DFT results

Ti6N (P-31m) / r2SCAN / L* 80 / a* (CIELAB colour) -2 / CIELAB b* 2 / C* value in CIELAB color space 3
CaCuAg (P-6m2) / r2SCAN / L* 86 / a* (CIELAB colour) -5 / CIELAB b* 11 / C* value in CIELAB color space 12
Sc2Ir2Zn (C2/c) / r2SCAN / L* 76 / a* (CIELAB colour) 1 / CIELAB b* 0.00 / C* value in CIELAB color space 1
La3Au4Ge4 (C2/m) / r2SCAN / L* 75 / a* (CIELAB colour) 1 / CIELAB b* 2 / C* value in CIELAB color space 2
Rh3PdIn4 (R-3m) / r2SCAN / L* 73 / a* (CIELAB colour) 4 / CIELAB b* 8 / C* value in CIELAB color space 9
MgAuP (P3m1) / r2SCAN / L* 59 / a* (CIELAB colour) 2 / CIELAB b* -7 / C* value in CIELAB color space 8
AgAu14Bi (P4/mmm) / r2SCAN / L* 84 / a* (CIELAB colour) 7 / CIELAB b* 12 / C* value in CIELAB color space 14
NiPt2Au (P4mm) / r2SCAN / L* 86 / a* (CIELAB colour) 1 / CIELAB b* 6 / C* value in CIELAB color space 6
SrPdAgGe2 (I-4m2) / r2SCAN / L* 73 / a* (CIELAB colour) 8 / CIELAB b* 8 / C* value in CIELAB color space 11
Ti6Co2Pt (Immm) / r2SCAN / L* 80 / a* (CIELAB colour) 0.00 / CIELAB b* 2 / C* value in CIELAB color space 2
TiTaFe4 (F-43m) / r2SCAN / L* 82 / a* (CIELAB colour) -1 / CIELAB b* 5 / C* value in CIELAB color space 5
Sc2ZrGa3 (Cmmm) / r2SCAN / L* 81 / a* (CIELAB colour) -1 / CIELAB b* 4 / C* value in CIELAB color space 4
PdTe2 (Pnma) / r2SCAN+rVV10 / L* 86 / a* (CIELAB colour) 0.00 / CIELAB b* 2 / C* value in CIELAB color space 3
SrGaGe (Imm2) / r2SCAN / L* 68 / a* (CIELAB colour) -7 / CIELAB b* -5 / C* value in CIELAB color space 9
La5Pt6 (Cmmm) / r2SCAN / L* 74 / a* (CIELAB colour) -1 / CIELAB b* -3 / C* value in CIELAB color space 3
TiV2W5 (I4/mmm) / r2SCAN / L* 80 / a* (CIELAB colour) 1 / CIELAB b* 2 / C* value in CIELAB color space 2
Ba2Pt2Al (C2/c) / r2SCAN / L* 78 / a* (CIELAB colour) 1 / CIELAB b* 11 / C* value in CIELAB color space 11
Y6P3TeS2 (C2/m) / r2SCAN / L* 48 / a* (CIELAB colour) -9 / CIELAB b* -14 / C* value in CIELAB color space 17
ordered Au2In0.5Al0.5 (C2/m) / r2SCAN / L* 85 / a* (CIELAB colour) 3 / CIELAB b* 4 / C* value in CIELAB color space 5
Mg3Zr12Ti (P4/mmm) / r2SCAN / L* 80 / a* (CIELAB colour) 1 / CIELAB b* 2 / C* value in CIELAB color space 2
Mg3SnN (Pm-3m) / r2SCAN / L* 58 / a* (CIELAB colour) -4 / CIELAB b* -9 / C* value in CIELAB color space 10
Ca3ZrZn4 (P4/mmm) / r2SCAN / L* 75 / a* (CIELAB colour) 4 / CIELAB b* 0.00 / C* value in CIELAB color space 4
Fe3Ni4 (Immm) / r2SCAN / L* 83 / a* (CIELAB colour) -1 / CIELAB b* 3 / C* value in CIELAB color space 3
ScGa6Al (P4/mmm) / r2SCAN / L* 92 / a* (CIELAB colour) 0.00 / CIELAB b* 1 / C* value in CIELAB color space 1